Calculated properties

DFT-HSE06 run on indium(III) nitride finished: calculated lowest direct bandgap = 0.67 eV; vs experiment: band gap 0.67 eV (wurtzite, 300 K)
r²SCAN+rVV10 run on cubic Bi2Nb3Te5 (bismuth niobium telluride) in I-43m finished: formation energy from the elements = -0.42 eV/atom
DFT-HSE06 run on Zr2N2Te in P63/mmc finished: calculated band gap = 0.00 eV
HSE06+D3 run on hexagonal MoWTe2Se2 in P-6m2 finished: calculated band gap = 1.02 eV